With r2SCAN+rVV10, we obtain for zinc and hafnium co-doped AlN, hexagonal BN-like polymorph with planarity enforced, 8.33% and 8.33% of cation sites respectively (epitaxial constraint: wurtzite-phase (0001), biaxial strain +2%, single quasirandom configuration, Al40Zn4Hf4N48) an average volume per cation of 19.88 Å^3, a c/a of 1.369 and an in-plane film stress, averaged over the two in-plane directions (tensile > 0) of -16.2 GPa.

Calculations on polar orthorhombic (Pca21) ZrO2 with Y on 6.25% of the cation sites and Nb on 6.25% of the cation sites ((001) film with εxx = εyy = +2% in the film plane, one Zr28Y2Nb2O64 SQS supercell, all polar units switched together via the tetragonal phase) with r2SCAN+rVV10 (remark: the band's highest image may be no saddle; the tetragonal structure is no minimum here, so the path may pass by others) yield a transition-state cell volume normalised by the number of cation sites of 35.18 Å^3 and a calculated E_gap (at the transition state) of 3.8 eV.

Calculations on sodium and yttrium co-doped ZnO, hexagonal BN-like polymorph with planarity enforced, 8.33% and 8.33% of cation sites respectively (0 GPa, Zn40Na4Y4O48 quasirandom supercell, single configuration) with r2SCAN+rVV10 yield an average volume per cation of 23.67 Å^3 and a c/a of 1.299.

With r2SCAN+rVV10, we obtain for C-substituted t-phase Hf0.5Zr0.5O2 (space group P42/nmc), 3.12% of anion sites C, 3.12% of O sites vacant for charge compensation (0 GPa, Hf16Zr16C2O60 quasirandom supercell, single configuration) an average volume per cation of 33.21 Å^3.

Calculations on Zn0.67Mg0.33O (wurtzite), Ti content 4.17% of cation sites, compensating cation vacancies 4.17% of cation sites (zero stress, single Zn28Mg16Ti2O48 SQS, lowest-energy unconstrained switching path found, 48 f.u. reversed) with r2SCAN+rVV10 yield a transition-state cell volume normalised by the number of cation sites of 22.61 Å^3, an axial ratio c/a at the transition state of 1.359 and a calculated E_gap (at the transition state) of 2.3 eV.

With r2SCAN+rVV10, we obtain for antipolar orthorhombic (Pbca) HfO2 with Ca on 6.25% of the cation sites and compensating vacancies on 3.12% of the O sites (clamped to the polar phase's (001) plane at +2% biaxial strain, in its own lowest orientation, one quasi-random Hf30Ca2O62 cell) an average volume per cation of 33.75 Å^3 and an in-plane film stress, averaged over the two in-plane directions (tensile > 0) of 5.6 GPa.

Calculations on wurtzite AlN with As on 8.33% of the anion sites (stress-free, Al48N44As4 cell, uniform polarization reversal through the layered hexagonal structure) with r2SCAN+rVV10 yield a transition-state cell volume normalised by the number of cation sites of 21.28 Å^3, an axial ratio c/a at the transition state of 1.262 and a calculated E_gap (at the transition state) of 2.2 eV.

With r2SCAN+rVV10, we obtain for HfO2:Y (Pca2₁, 6.25% cation-site substitution, 1.56% of O sites vacant for charge balance) (film orientation (111), -1% biaxial strain, single quasi-random Hf30Y2O63 supercell, lowest unconstrained path located for switching 32 formula units) a transition-state cell volume normalised by the number of cation sites of 33.74 Å^3 and a calculated E_gap (at the transition state) of 4.2 eV.

With r2SCAN+rVV10, we obtain for rock salt-type Zn0.67Mg0.33O:Ca (8.33% of cations) (0 GPa, Zn28Mg16Ca4O48 quasirandom supercell, single configuration) an average volume per cation of 19.64 Å^3.

Calculations on the antipolar Pbca phase of Hf0.5Zr0.5O2 with Zn substituted on 3.12% of the cation sites and 1.56% of the O sites vacant for charge compensation (epitaxially strained to the (111) plane of the polar phase at -2% biaxial strain, in its own lowest-energy orientation, single Zr16Hf15ZnO63 SQS) with r2SCAN+rVV10 yield an average volume per cation of 32.67 Å^3 and an in-plane film stress, averaged over the two in-plane directions (tensile > 0) of -6.7 GPa.

Calculations on Hf0.5Zr0.5O2:Ti (Pca2₁, Ti on 12.5% of cation sites) ((111) epitaxial film, +2% biaxial strain, alloy modeled by one Hf14Zr14Ti4O64 SQS) with r2SCAN+rVV10 yield an average volume per cation of 33.82 Å^3, an average polar anion displacement relative to the fluorite structure of 0.219 angstrom and an in-plane film stress, averaged over the two in-plane directions (tensile > 0) of 4.6 GPa.

Calculations on zb-Al0.75Sc0.25N:Mg,Hf with Mg on 8.33% and Hf on 8.33% of cation sites (0 GPa, Al28Sc12Hf4Mg4N48 quasirandom supercell, single configuration) with r2SCAN+rVV10 yield an average volume per cation of 23.77 Å^3.

With r2SCAN+rVV10, we obtain for Hf0.5Zr0.5O2:Gd (Pca2₁, 6.25% cation-site substitution, 1.56% of O sites vacant for charge balance) ((001) thin film, in-plane biaxial strain +2%, one Hf15Zr15Gd2O63 quasirandom supercell, homogeneous ferroelectric switching along the Pbcm path in which O²⁻ penetrates the cation planes) (remark: 4f levels left out) a transition-state cell volume normalised by the number of cation sites of 33.84 Å^3 and a calculated E_gap (at the transition state) of 3.6 eV.

Calculations on the antipolar Pbca phase of Hf0.5Zr0.5O2 with Sc substituted on 12.5% of the cation sites and 3.12% of the O sites vacant for charge compensation (epitaxially strained to the (111) plane of the polar phase at +2% biaxial strain, in its own lowest-energy orientation, single Hf14Zr14Sc4O62 SQS) with r2SCAN+rVV10 yield an average volume per cation of 34.00 Å^3 and an in-plane film stress, averaged over the two in-plane directions (tensile > 0) of 6.4 GPa.

With r2SCAN+rVV10, we obtain for HfO2:Eu (Pca2₁, 12.5% cation-site substitution, 3.12% of O sites vacant for charge balance) (at zero stress, one Hf28Eu4O62 SQS realization, spatially uniform switching, roles of polar and spacer layers exchanged) (remark: 4f levels left out) a transition-state cell volume normalised by the number of cation sites of 34.21 Å^3 and a calculated E_gap (at the transition state) of 4.3 eV.

Calculations on polar orthorhombic (Pca21) ZrO2 with Ce on 12.5% of the cation sites (clamped to the polar phase's (111) plane at 0% biaxial strain, in its own lowest orientation, one quasi-random Zr28Ce4O64 cell) with r2SCAN+rVV10 yield an average volume per cation of 34.91 Å^3 and an in-plane film stress, averaged over the two in-plane directions (tensile > 0) of 0.3 GPa.